DFT results

AlN, Ge(Al)–Hᵢ center, charge +1, spin 1/2, about Cs symmetry, nucleus: H with 3 Al at 1.93 to 1.99 Å and 3 N at 2.10 to 2.16 Å, part of the defect and with the most spin by hybrid DFT (HSE06) (remark: this charge is never the stable one) => A_iso(¹H) 1171 MHz, T(¹H) (A∥ = A_iso + 2T) -0.81 MHz, Voronoi spin population of the atom 0.546 electrons, local s-channel spin population (PAW-sphere projection) 0.306 electrons, local p-channel spin population (PAW-sphere projection) 0.001 electrons
HfO2 in Pca21, Y on Hf's site next to interstitial H, charge -1, spin 1/2, about C1 symmetry, nucleus: H with 1 O at 1.53 Å, 2 Hf at 2.18 to 2.39 Å and 1 Y at 2.39 Å, part of the defect and with the most spin by DD-PBE0 on HSE06 geometries (remark: this charge is never the stable one; the electron may be partly the host's own) => A_iso(¹H) 773 MHz, T(¹H) (A∥ = A_iso + 2T) 7.76 MHz, Voronoi spin population of the atom 0.469 electrons
cubic Y₂O₃, Al(Y)–Hᵢ center, charge 0, spin 1/2, on the Y site with 6 O at a mean 2.28 Å, about C1 symmetry, nucleus: H with 1 O at 1.90 Å and 4 Y at 2.27 to 2.70 Å, part of the defect and with the most spin by r2SCAN on HSE06 geometries (remark: this charge is never the stable one) => A_iso(¹H) 968 MHz, T(¹H) (A∥ = A_iso + 2T) -1.94 MHz, Voronoi spin population of the atom 0.528 electrons
ordered Hf₀.₅Zr₀.₅O₂ in Pc, La(Hf)–Hᵢ center, polar orthorhombic phase, Hf and Zr in alternate (001) planes, charge +1, spin 1/2, about C1 symmetry, nucleus: H with 1 O at 0.98 Å, 1 Zr at 2.41 Å, 1 Hf at 2.47 Å and 1 La at 2.92 Å, part of the defect, 5.01 Å from the atom with the most spin by hybrid DFT (HSE06) (remark: a lower, rearranged state exists) => A_iso(¹H) 0.02 MHz, T(¹H) (A∥ = A_iso + 2T) 0.47 MHz, Voronoi spin population of the atom 0.000 electrons